Calculated properties

* N DB with two Al back bonds and one Ga back bond near the SiO2/Al0.25Ga0.75N interfaces on the polar faces, 0.8 Å into the Al0.25Ga0.75N from interface 2, the N face, (000-1), of Al0.25Ga0.75N against SiO2, total charge 0, reaction: N-H + H′2 → N-H′ + HH′: RPBE + transition-state theory with a kT/h prefactor (remark: one path at one site in one model; not checked against measurements) order of magnitude, log10(k/s⁻¹), of the forward rate with zero-point vibrational energy correction at 125 °C -3.9, order of magnitude, log10(k/s⁻¹), of the forward rate with zero-point vibrational energy correction at 400 °C 3.2, zero-point-corrected log10 of the reverse reaction rate in s⁻¹ at 125 °C -3.9, zero-point-corrected log10 of the reverse reaction rate in s⁻¹ at 400 °C 3.2
* H_i near the SiO2/4H-SiC(11-20) interface, depth of 4.3 Å in amorphous SiO2 from interface 1, 1 O neighbor(s) in charge state +1, 1 Si neighbor(s) in charge state -1: r2SCAN (remark: one site in one model; its rebonding leaves an atom further out short of a bond; the H stays a proton, with its electrons on the stack's own atoms; not converged with the cell's size; the same calculation in HSE06 missed its lab check) effective correlation energy U for defect charge q = 0 -0.58 eV
* A-lanthanum oxide, Si–Y complex (Si(La)–Y(La)), charge 0, spin 1/2, about Cs symmetry, nucleus: La with 7 O at 2.35 to 2.75 Å, 6.64 Å from the atom with the most spin, mean of 2 alike: HSE06 (remark: this charge is never the stable one) spin-up minus spin-down electron count in the atom's Voronoi cell 0.003 electrons, d-projected spin magnetization within the atom's PAW sphere 0.002 electrons, f-projected spin magnetization within the atom's PAW sphere 0.001 electrons
* reaction ZrI4* + AlCl3* → AlCl3I* + ZrI3* on Al-terminated D023-ZrAl3(110): harmonic transition-state theory on RPBE//rev-vdW-DF2 log10 of the forward rate coefficient in s⁻¹ per surface site at 200 °C, for unit coverages of the reactants -10.3, log10 of the forward rate coefficient in s⁻¹ per surface site at 300 °C, for unit coverages of the reactants -6.3, log10 of the forward rate coefficient in s⁻¹ per surface site at 400 °C, for unit coverages of the reactants -3.6, log10 of the site-normalized backward rate constant in s⁻¹ at unit coverages, 300 °C 0.7
* hexagonal Re (rhenium) (space group P63/mmc), K diffusing by the vacancy mechanism, substituting for Re, as a complex with a vacant Re site: optB86b-vdW on r2SCAN geometries (remark: not checked against measurements; may not be converged with the cell's size) solute–vacancy binding energy (positive = attractive) 1.78 eV
* gaseous HfCp2(OMe), name: bis(cyclopentadienyl)(methoxo)hafnium: G0W0@ωB97X-D3(BJ)//ωB97X-D3(BJ) (remark: not checked against measurements) IE of occupied level 1, numbered from the top with degenerate levels merged 5.4 eV, IE of occupied level 2, numbered from the top with degenerate levels merged 8.2 eV, IE of occupied level 3, numbered from the top with degenerate levels merged 8.8 eV, IE of occupied level 4, numbered from the top with degenerate levels merged 9.1 eV, IE of occupied level 5, numbered from the top with degenerate levels merged 9.3 eV, IE of occupied level 6, numbered from the top with degenerate levels merged 10.0 eV
* Mn diffusion along the Σ13 (431)[-111] symmetric tilt grain boundary in fcc Cu: RPBE (remark: the same calculation in r2SCAN missed its lab check) segregation energy, E_seg, with respect to the most stable bulk site in Cu (negative for attraction) -0.27 eV
* Al substituting for Mo at the tetragonal MoSi2(110)/N-terminated WC-type TaN(0001) coincidence interface, 1 solute per 0.71 nm², 4:9 surface unit cell match, twist angle 0.1°, TaN strain 2.8% and 2.5%: PBEsol (remark: the same calculation in r2SCAN missed its lab check; an idealized interface, with no sites tried inside the TaN; a lower, rearranged form isn't counted; the fracture surfaces are metastable) change in ideal work of separation per segregant atom, Rice-Wang thermodynamic model, segregant on the MoSi2 fracture surface (negative if embrittling) -0.44 eV
* α-cristobalite SiO2(101) with 4.9 OCH3 per nm², one impact of a neutral 25 eV Ar atom, incident along the normal, aimed at a point 0.1 Å from the highest Si atom, on a line that passes 1.24 Å from H 1.9 Å above the top and 1.33 Å from C 0.8 Å above the top, slab at 0 K: r2SCAN+rVV10 on r2SCAN geometries (remark: not checked against measurements; one trajectory, not a mean) E_final − E_initial (relaxed slab + outgoing species at rest vs. untouched slab + free projectile) 0.29 eV
* molybdenite (molybdenum disulfide) (space group P63/mmc), O–Ti complex (O(S)–Ti(Mo)), 2H polytype, at the measured lattice, charge -2, Cs symmetry, atom: the defect's O, with 1 Ti and 2 Mo as neighbours: r2SCAN on-site force constant along the stiffest axis (all other atoms fixed) 15.6 eV/Å², intermediate principal value of the onsite force-constant tensor Φii (all other atoms clamped) 13.0 eV/Å², minimum principal value of the onsite force-constant tensor Φii (all other atoms clamped) 11.5 eV/Å²
* hexacoordinate site on the (100) face of ScF3, reaction Sc* + F* + H(Me2amd)(g) → Sc(Me2amd)* + HF(g) (Me2amd = N,N'-dimethylacetamidinate) at a top Sc atom (originally bonded to 6 F), 1.62 nm² supercell: RPBE//r2SCAN+rVV10 (remark: not checked against measurements) reaction energy of the ligand's uptake 0.68 eV
* alpha-alumina (space group R-3c), Hf–La complex (Hf(Al)–La(Al)), charge +2, spin 1/2, about C1 symmetry, nucleus: Al with 6 O at 1.77 to 2.23 Å, 2.23 Å from the atom with the most spin: HSE06 e²qQ/h of ²⁷Al -8.24 MHz, nuclear quadrupole coupling asymmetry η 0.77, spin-up minus spin-down electron count in the atom's Voronoi cell -0.006 electrons, PAW-sphere s spin population of the atom -0.002 electrons, integrated p spin density inside the atomic PAW sphere -0.004 electrons, d-projected spin magnetization within the atom's PAW sphere -0.001 electrons
* NO/Mo(110) with 1.7 preadsorbed C6H5C2H5 per nm², 1.75 nm² cell, PhEt: ethylbenzene: rev-vdW-DF2 (remark: the search may have missed a lower arrangement of the layer) nearest surface Mo distance from adsorbate N 1.99 Å, nearest surface Mo distance from adsorbate O 2.07 Å, N–O bond length in the adsorbate 1.47 Å
* H-covered Ru(0001) (θ = 1 ML, fcc sites), C atom (in C12H33HfN4, which has no bond to the surface; bonded to 2 H, N and C; C-N 1.46 Å, C-C 1.51 Å) of reacted Hf(NEtMe)4 (turned into C12H33HfN4 (with H from the slab, with no bond to the surface)), coverage 0.63 × 10¹⁴ cm⁻²: RPBE ΔSCF on r2SCAN+rVV10 geometries (remark: not checked against measurements; other products may be lower; the hole is probably overscreened in this small cell) core-level C 1s binding-energy shift (relative to C bonded to 2 H, N and C in gaseous Hf(NEtMe)4, after adding the adsorbate-free surface's work function) 0.13 eV
* reactant-side complex (gas-phase ligand exchange, AlH2Cl + BH3 → AlH3 + BH2Cl), multiplicity: singlet: ωB97X-D3(BJ) separation of the boron and chlorine atoms between which the reaction forms a bond 3.66 Å, Mayer bond order (MBO) of the B–Cl bond created during the reaction 0.00
* H-substituted cubic SrTiO3 (Pm-3m) ([H] = 2.1×10²¹ cm⁻³, 4.17% of O sites), neutral dopants arranged periodically, fixed undoped r2SCAN cell, without spin-orbit interaction: r2SCAN (remark: not checked against measurements) shift on doping of the fourth-lowest level into which the valence band edge splits -0.010 eV, spectral weight of the fourth-lowest level into which the valence band edge splits 33 %